C2TaW3 (P63/mmc) / SevenNet-0 (machine-learned potential) (remark: without LO-TO splitting) / ω_max(Γ): 596 cm⁻¹
Mo2SSe2Te (P3m1), -0.8% biaxial strain in the (0001) plane / MACE-MPA-0+D3(BJ) (machine-learned potential) (remark: without LO-TO splitting) / ω_max(Γ): 418 cm⁻¹
AuPd (R-3m) / EAM (force field) (remark: without LO-TO splitting) / ω_max(Γ): 168 cm⁻¹
CaO4Zn3 (P3m1) / rigid-ion Morse (force field) (remark: without LO-TO splitting) / ω_max(Γ): 705 cm⁻¹